Relaxed structures from a DFT study of Ni on Ga's site at the P core of the 30° Shockley partial in GaP (F-43m)

They can include metastable forms and reference structures, such as a clean host or a free molecule. Learned potentials proposed many of the starting structures, and made any amorphous part.

The defect in the dipole's cell (Ga287NiP288, charge -3), relaxed in r2SCAN:
576
Lattice="20.6184 -18.908 0.9328 19.5518 18.908 -0.8187 0 0 15.4207" pbc="T T T"
P 12.014 9.045 -0.348
Ga 27.622 9.846 -0.274
P 16.521 5.885 -0.183
Ga 25.435 6.677 -0.196
P 18.735 9.029 -0.158
P 25.411 9.033 -0.199
Ga 14.256 9.82 -0.229
Ga 20.961 9.813 -0.15
P 14.286 12.191 -0.199
Ga 23.274 3.529 -0.093
P 23.218 5.888 -0.146
Ga 18.746 6.665 -0.147
P 20.97 12.174 -0.115
Ga 16.528 12.97 -0.126
Ga 23.193 12.964 -0.142
P 23.22 15.32 -0.067
Ga 21.163 0.38 0.043
P 16.594 15.333 -0.041
Ga 18.839 16.133 -0.015
Ga 14.516 0.353 0.052
Ga 25.823 -2.746 0.228
Ga 12.493 -2.705 0.277
P 28.169 -6.669 0.387
P 30.426 -3.446 0.388
Ga 10.319 -6.011 0.451
Ga 30.409 -5.835 0.479
P 10.356 -3.713 0.454
P 8.074 -6.728 0.572
Ga 5.879 -2.781 0.689
Ga 32.695 -2.7 0.826
P 5.915 -0.415 0.833
Ga 3.78 0.415 0.937
P 39.645 -0.406 1.064
Ga 37.444 0.396 1.12
P 32.869 -0.353 1.229
P 4.069 2.768 1.158
Ga 6.357 3.524 1.208
P 6.393 5.896 1.32
Ga 33.164 3.608 1.441
P 33.201 5.956 1.477
Ga 8.654 6.652 1.483
P 9.213 -0.588 1.585
P 10.98 2.679 1.601
P 30.952 2.889 1.608
P 13.153 5.883 1.644
Ga 28.756 6.738 1.611
P 28.743 9.08 1.632
Ga 10.895 9.856 1.553
Ga 13.194 3.504 1.704
P 26.557 5.904 1.723
Ga 15.385 6.665 1.728
P 15.382 9.035 1.713
Ga 24.299 9.817 1.737
P 17.708 2.739 1.829
P 24.401 2.748 1.837
Ga 19.926 3.522 1.845
Ga 26.609 3.543 1.775
P 19.876 5.884 1.788
Ga 22.098 6.669 1.782
P 22.077 9.029 1.773
Ga 17.615 9.816 1.766
P 17.636 12.181 1.804
P 24.299 12.172 1.768
Ga 19.868 12.969 1.823
P 28.886 -0.388 1.881
Ga 11.336 0.339 1.916
Ga 24.527 0.388 1.935
P 19.922 15.331 1.905
Ga 22.154 16.131 1.886
P 15.636 -0.408 2.023
P 22.318 -0.404 1.971
Ga 17.834 0.38 1.99
P 18.013 -16.143 2.121
Ga 20.241 -15.347 2.09
P 20.23 -3.544 2.105
Ga 15.762 -2.756 2.137
Ga 22.45 -2.761 2.108
P 20.301 -12.985 2.164
Ga 15.865 -12.178 2.221
Ga 22.538 -12.203 2.174
P 15.868 -9.824 2.243
P 22.554 -9.838 2.202
Ga 24.792 -9.058 2.245
Ga 18.089 -9.041 2.202
P 18.065 -6.686 2.185
P 24.78 -6.692 2.219
Ga 20.287 -5.901 2.171
P 13.564 -3.559 2.213
P 26.972 -3.534 2.197
Ga 29.204 -2.707 2.238
Ga 30.939 0.631 2.241
Ga 13.61 -5.903 2.262
Ga 27.015 -5.898 2.288
Ga 9.202 -2.838 2.299
P 29.28 -9.865 2.391
Ga 11.418 -9.058 2.372
P 11.402 -6.716 2.397
P 31.533 -6.665 2.441
Ga 6.965 -5.944 2.513
P 6.987 -3.602 2.567
Ga 7.27 0.365 2.628
Ga 33.785 -5.912 2.65
P 33.839 -3.547 2.735
Ga 36.106 -2.777 2.827
P 2.733 -0.408 2.869
Ga 0.542 0.4 2.924
P 36.338 -0.417 3.03
Ga 34.146 0.365 3.127
P 7.506 2.702 3.138
P 34.249 2.756 3.326
Ga 32.096 6.729 3.425
Ga 9.799 3.423 3.455
Ga 29.884 3.7 3.548
P 9.775 5.827 3.451
P 29.857 6.022 3.539
Ga 12.012 6.65 3.548
P 12.013 9.039 3.508
Ga 14.254 9.821 3.628
Ga 27.633 9.844 3.579
P 14.339 2.73 3.689
P 27.724 2.76 3.696
Ga 16.568 3.513 3.74
P 16.52 5.881 3.675
P 23.225 5.891 3.707
Ga 18.748 6.664 3.709
Ga 25.442 6.686 3.656
P 18.737 9.029 3.697
P 25.416 9.042 3.655
Ga 20.965 9.817 3.704
P 14.277 12.194 3.659
P 20.982 12.18 3.739
Ga 16.52 12.969 3.733
Ga 23.21 12.974 3.712
Ga 27.798 0.377 3.825
P 21.067 2.742 3.781
Ga 23.278 3.531 3.759
P 16.577 15.332 3.824
P 23.264 15.336 3.785
Ga 18.818 16.13 3.845
P 19.001 -0.403 3.908
P 25.603 -0.403 3.902
Ga 14.455 0.371 3.919
Ga 21.201 0.384 3.891
P 21.337 -16.139 4.013
Ga 23.585 -15.348 4.021
Ga 19.107 -2.759 4.026
P 12.219 -0.424 4.012
Ga 16.907 -15.348 4.065
P 16.964 -12.984 4.132
P 23.647 -12.984 4.107
Ga 19.189 -12.196 4.1
P 19.201 -9.834 4.127
Ga 21.431 -9.051 4.126
P 21.412 -6.69 4.107
Ga 16.951 -5.904 4.117
Ga 23.643 -5.91 4.132
P 16.9 -3.552 4.057
P 23.586 -3.55 4.059
Ga 12.443 -2.766 4.132
Ga 25.814 -2.754 4.091
Ga 25.898 -12.21 4.167
P 25.919 -9.836 4.188
Ga 14.76 -9.046 4.184
P 14.738 -6.698 4.173
P 28.171 -6.665 4.242
P 30.44 -3.442 4.238
P 12.546 -9.84 4.267
Ga 28.165 -9.048 4.291
Ga 10.265 -5.882 4.316
Ga 30.413 -5.833 4.331
P 10.22 -3.505 4.327
P 8.065 -6.715 4.429
Ga 5.951 -2.783 4.537
P 6.196 -0.417 4.639
Ga 32.731 -2.731 4.669
Ga 31.008 0.627 4.722
Ga 3.958 0.391 4.756
P 39.579 -0.408 4.938
Ga 37.382 0.398 5.005
P 4.098 2.758 5.003
P 33.059 -0.41 5.074
Ga 6.369 3.518 5.061
P 6.401 5.893 5.165
Ga 33.185 3.613 5.277
P 33.208 5.959 5.333
Ga 8.656 6.649 5.345
P 30.987 2.873 5.425
Ga 10.895 9.856 5.409
P 10.94 2.664 5.503
P 13.145 5.866 5.511
Ga 28.752 6.744 5.491
P 28.742 9.084 5.497
Ga 13.188 3.486 5.59
Ga 26.6 3.547 5.612
P 19.88 5.885 5.643
P 26.553 5.908 5.579
Ga 15.383 6.657 5.588
Ga 22.102 6.669 5.635
P 15.379 9.028 5.567
P 22.077 9.028 5.628
Ga 17.615 9.811 5.621
Ga 24.298 9.812 5.594
P 24.293 12.166 5.63
P 29.062 -0.338 5.727
P 17.721 2.742 5.687
P 24.394 2.748 5.694
Ga 19.938 3.524 5.699
P 17.639 12.176 5.655
Ga 19.872 12.968 5.674
P 19.929 15.33 5.749
Ga 22.161 16.137 5.728
P 15.665 -0.408 5.827
P 22.3 -0.407 5.844
Ga 17.864 0.383 5.81
Ga 24.499 0.388 5.817
Ga 20.23 -15.345 5.949
P 17.999 -16.141 5.981
P 20.296 -12.982 6.021
Ga 22.532 -12.195 6.032
P 18.067 -6.688 6.048
Ga 20.288 -5.904 6.03
P 13.574 -3.569 6.043
P 20.23 -3.547 5.968
P 26.993 -3.515 6.05
Ga 15.775 -2.763 5.972
Ga 22.449 -2.763 5.968
Ga 11.191 0.344 6.031
Ga 15.872 -12.179 6.075
P 15.872 -9.827 6.103
P 22.553 -9.831 6.058
Ga 24.793 -9.051 6.103
Ga 18.091 -9.043 6.061
P 24.786 -6.683 6.075
Ga 13.62 -5.919 6.103
Ga 27.024 -5.883 6.142
Ga 29.232 -2.675 6.086
P 29.282 -9.868 6.242
Ga 11.421 -9.067 6.196
P 11.408 -6.725 6.193
P 31.53 -6.666 6.298
Ga 6.958 -5.961 6.383
Ga 9.173 -2.879 6.384
Ga 33.78 -5.91 6.515
P 6.957 -3.619 6.461
P 33.826 -3.544 6.614
Ga 36.089 -2.766 6.695
P 2.77 -0.401 6.657
Ga 0.57 0.401 6.729
Ga 7.098 0.397 6.698
P 36.267 -0.401 6.928
Ga 34.059 0.423 7.049
P 7.472 2.733 7.019
P 9.173 -0.595 7.082
P 34.236 2.788 7.193
P 9.767 5.838 7.315
Ga 32.089 6.734 7.279
Ga 9.783 3.44 7.374
Ga 29.891 3.597 7.383
P 29.873 5.954 7.386
Ga 12.008 6.653 7.416
P 12.013 9.041 7.363
Ga 27.623 9.839 7.438
P 27.706 2.776 7.542
P 16.526 5.89 7.533
Ga 25.436 6.676 7.515
P 25.411 9.032 7.512
Ga 14.256 9.818 7.485
P 14.285 12.188 7.511
Ga 27.875 0.423 7.619
P 14.364 2.732 7.554
P 21.064 2.741 7.642
Ga 16.582 3.527 7.598
Ga 23.277 3.529 7.618
P 23.219 5.889 7.565
Ga 18.754 6.668 7.565
P 18.737 9.031 7.553
Ga 20.964 9.815 7.561
P 20.971 12.175 7.596
Ga 16.528 12.968 7.585
Ga 23.195 12.964 7.571
P 23.219 15.321 7.643
P 25.663 -0.391 7.73
P 16.593 15.331 7.669
Ga 18.838 16.132 7.695
P 18.961 -0.401 7.774
Ga 14.618 0.379 7.768
Ga 21.17 0.381 7.754
P 21.346 -16.14 7.858
Ga 23.593 -15.35 7.87
Ga 16.905 -15.343 7.929
P 16.884 -3.545 7.915
P 23.596 -3.544 7.913
Ga 19.094 -2.757 7.881
Ga 25.824 -2.745 7.939
P 12.462 -0.442 7.856
P 16.964 -12.981 7.992
P 23.65 -12.986 7.954
Ga 19.189 -12.195 7.959
Ga 25.902 -12.219 8.022
P 19.204 -9.834 7.985
P 25.92 -9.843 8.04
Ga 14.751 -9.045 8.039
Ga 21.433 -9.049 7.984
P 14.725 -6.694 8.032
P 21.417 -6.688 7.964
Ga 16.94 -5.9 7.972
Ga 23.648 -5.905 7.987
Ga 12.503 -2.801 7.994
P 12.528 -9.822 8.125
Ga 28.164 -9.052 8.145
P 28.168 -6.668 8.096
P 30.425 -3.445 8.097
Ga 10.323 -6.044 8.168
Ga 30.408 -5.835 8.188
P 10.35 -3.737 8.181
P 8.074 -6.733 8.286
Ga 5.879 -2.783 8.408
Ga 32.694 -2.7 8.536
P 5.924 -0.411 8.554
Ga 3.777 0.418 8.648
P 39.644 -0.407 8.774
Ga 37.443 0.396 8.83
P 32.868 -0.353 8.94
P 4.07 2.77 8.869
Ga 6.357 3.525 8.952
P 6.394 5.898 9.032
Ga 33.164 3.608 9.152
P 33.201 5.956 9.188
Ga 8.655 6.654 9.217
P 9.238 -0.597 9.35
P 30.952 2.889 9.319
Ga 28.757 6.737 9.322
P 28.744 9.08 9.345
Ga 10.894 9.858 9.266
P 10.976 2.674 9.359
P 13.154 5.882 9.367
P 26.557 5.904 9.434
Ga 15.386 6.665 9.448
P 15.382 9.035 9.425
Ga 24.3 9.817 9.45
P 24.401 2.748 9.549
Ga 13.196 3.504 9.454
Ga 26.609 3.543 9.486
P 19.878 5.886 9.501
Ga 22.1 6.67 9.493
P 22.078 9.029 9.484
Ga 17.616 9.816 9.479
P 17.637 12.181 9.514
P 24.299 12.171 9.481
Ga 19.869 12.969 9.534
P 28.886 -0.388 9.592
Ga 24.527 0.389 9.647
P 17.713 2.743 9.551
Ga 19.931 3.524 9.558
P 19.922 15.33 9.615
Ga 22.154 16.132 9.601
P 22.318 -0.404 9.684
Ga 17.837 0.383 9.701
P 18.013 -16.142 9.832
Ga 20.24 -15.347 9.801
P 20.23 -3.544 9.818
Ga 15.763 -2.752 9.84
Ga 22.451 -2.761 9.819
P 15.637 -0.398 9.755
Ga 11.363 0.336 9.787
P 20.301 -12.985 9.876
Ga 15.865 -12.178 9.933
Ga 22.537 -12.202 9.888
P 22.554 -9.837 9.913
Ga 18.089 -9.041 9.914
P 18.066 -6.685 9.899
P 24.78 -6.692 9.93
Ga 20.287 -5.901 9.882
P 13.568 -3.559 9.94
P 26.972 -3.534 9.908
Ga 29.204 -2.707 9.949
P 15.868 -9.825 9.957
Ga 24.792 -9.058 9.958
Ga 13.614 -5.904 9.97
Ga 27.015 -5.897 9.998
Ga 9.209 -2.873 10.05
Ga 30.939 0.631 9.952
P 29.279 -9.863 10.097
Ga 11.42 -9.06 10.085
P 11.407 -6.719 10.117
P 31.533 -6.664 10.15
Ga 6.965 -5.949 10.231
P 6.983 -3.606 10.281
Ga 33.785 -5.912 10.361
P 33.84 -3.547 10.445
Ga 7.247 0.388 10.373
Ga 36.106 -2.777 10.538
P 2.737 -0.408 10.579
Ga 0.544 0.4 10.631
P 36.338 -0.417 10.74
Ga 34.146 0.365 10.837
P 7.532 2.71 10.854
P 34.249 2.757 11.037
Ga 32.096 6.731 11.137
P 9.778 5.829 11.162
P 12.014 9.047 11.217
Ga 9.856 3.412 11.296
Ga 29.884 3.701 11.259
P 29.857 6.023 11.251
Ga 12.006 6.66 11.273
Ga 14.254 9.825 11.342
Ga 27.634 9.85 11.291
P 14.33 2.728 11.419
P 27.724 2.76 11.407
P 16.519 5.883 11.39
P 23.225 5.891 11.419
Ga 18.745 6.665 11.421
Ga 25.442 6.687 11.367
P 18.737 9.03 11.408
P 25.417 9.043 11.366
Ga 20.964 9.817 11.416
P 14.279 12.197 11.369
P 20.981 12.18 11.449
Ga 16.521 12.971 11.444
Ga 23.209 12.973 11.426
Ga 27.798 0.377 11.536
P 21.066 2.743 11.495
Ga 16.548 3.513 11.457
Ga 23.278 3.531 11.471
P 16.578 15.333 11.534
P 23.263 15.334 11.495
P 18.993 -0.402 11.623
P 25.602 -0.403 11.613
Ga 14.37 0.352 11.647
Ga 21.193 0.384 11.601
Ga 18.819 16.131 11.556
P 21.338 -16.139 11.723
Ga 23.585 -15.349 11.738
Ga 19.099 -2.758 11.736
Ga 16.906 -15.347 11.777
P 16.964 -12.983 11.844
P 23.649 -12.984 11.817
Ga 19.188 -12.195 11.811
P 19.201 -9.833 11.839
Ga 21.43 -9.05 11.837
P 21.411 -6.689 11.819
Ga 16.946 -5.896 11.827
Ga 23.642 -5.909 11.843
P 16.892 -3.544 11.769
P 23.585 -3.549 11.77
Ga 25.813 -2.754 11.802
Ga 12.432 -2.668 11.843
Ga 25.901 -12.212 11.886
P 25.921 -9.838 11.898
Ga 14.758 -9.037 11.895
P 14.734 -6.69 11.887
P 30.441 -3.441 11.948
P 12.146 -0.351 11.897
P 12.546 -9.838 11.981
Ga 28.166 -9.048 12.001
P 28.172 -6.665 11.951
Ga 10.269 -5.86 12.032
Ga 30.414 -5.832 12.042
P 8.069 -6.711 12.143
P 10.23 -3.493 12.063
Ga 5.951 -2.785 12.261
Ga 32.732 -2.731 12.379
P 6.19 -0.424 12.359
Ga 31.008 0.628 12.433
Ga 3.964 0.391 12.47
P 39.581 -0.408 12.646
Ga 37.384 0.398 12.714
P 4.1 2.757 12.713
P 33.059 -0.409 12.784
Ga 6.378 3.502 12.783
P 6.408 5.885 12.875
Ga 33.185 3.614 12.988
P 33.208 5.96 13.044
P 30.988 2.874 13.136
Ga 8.664 6.653 13.054
Ga 10.895 9.859 13.12
P 10.939 2.469 13.216
P 13.143 5.865 13.216
Ga 28.752 6.747 13.202
P 28.742 9.087 13.208
Ga 13.077 3.459 13.29
Ga 26.6 3.548 13.323
P 26.553 5.909 13.289
Ga 15.368 6.66 13.298
Ga 22.098 6.667 13.346
P 15.382 9.033 13.277
P 22.075 9.025 13.339
Ga 17.615 9.815 13.332
Ga 24.295 9.812 13.304
P 24.292 12.162 13.341
P 29.063 -0.338 13.437
P 17.712 2.741 13.398
P 24.394 2.748 13.405
Ga 19.927 3.522 13.41
P 19.877 5.884 13.354
P 17.641 12.18 13.365
Ga 19.872 12.97 13.384
Ga 22.163 16.137 13.439
P 15.643 -0.399 13.543
Ga 17.835 0.381 13.522
Ga 24.495 0.388 13.526
P 19.93 15.332 13.46
P 22.295 -0.406 13.553
P 18 -16.14 13.691
Ga 20.231 -15.345 13.66
P 20.297 -12.982 13.731
Ga 22.533 -12.196 13.743
Ga 20.284 -5.902 13.74
P 13.553 -3.546 13.75
P 20.225 -3.545 13.678
Ga 22.444 -2.763 13.678
Ga 15.748 -2.747 13.681
Ni 11.095 0.302 13.734
Ga 15.87 -12.174 13.787
P 15.869 -9.821 13.815
P 22.554 -9.831 13.768
Ga 24.795 -9.051 13.814
Ga 18.089 -9.038 13.772
P 18.063 -6.683 13.758
P 24.787 -6.683 13.785
Ga 13.61 -5.886 13.812
P 26.994 -3.517 13.76
Ga 29.232 -2.676 13.796
Ga 11.419 -9.057 13.907
P 11.407 -6.719 13.905
Ga 27.026 -5.885 13.852
P 29.282 -9.864 13.951
P 31.53 -6.662 14.008
Ga 6.954 -5.949 14.092
Ga 9.169 -2.776 14.104
Ga 33.781 -5.908 14.226
P 6.968 -3.617 14.174
P 33.827 -3.543 14.324
Ga 36.09 -2.765 14.405
P 2.768 -0.4 14.367
Ga 7.167 0.348 14.414
Ga 0.571 0.401 14.439
P 9.294 -0.5 14.637
P 36.27 -0.401 14.637
P 7.478 2.713 14.726
Ga 34.06 0.423 14.759
P 34.237 2.788 14.903
Ga 9.808 3.412 14.979
P 9.766 5.835 15.016
Ga 32.088 6.737 14.99
Ga 29.89 3.598 15.093
P 29.872 5.955 15.096
Ga 12 6.657 15.106
P 14.339 2.72 15.236
Ga 27.874 0.423 15.329
P 27.706 2.776 15.252
Ga 16.547 3.516 15.299
P 12.359 -0.397 15.393
P 25.662 -0.391 15.439
P 21.061 2.74 15.351
P 18.954 -0.4 15.481
P 21.346 -16.14 15.568
Ga 23.595 -15.353 15.578
Ga 16.906 -15.343 15.639
P 16.873 -3.541 15.622
P 23.595 -3.543 15.622
Ga 19.084 -2.756 15.592
P 16.964 -12.98 15.701
P 23.652 -12.987 15.663
Ga 19.189 -12.194 15.668
Ga 25.906 -12.222 15.726
P 19.204 -9.833 15.693
Ga 14.747 -9.035 15.75
Ga 21.433 -9.049 15.693
P 14.718 -6.684 15.739
P 21.416 -6.688 15.673
Ga 16.934 -5.893 15.683
Ga 23.647 -5.905 15.696
P 12.526 -9.819 15.834
P 25.922 -9.845 15.75
Ga 28.166 -9.053 15.854
